Calculated properties

In experiments on BaF2 (Fm-3m), the band gap is 10.5 eV. According to GW (G₀W₀@PBE), cubic BaF₂ (space group Fm3̄m, #225) has a calculated band gap of 9.49 eV.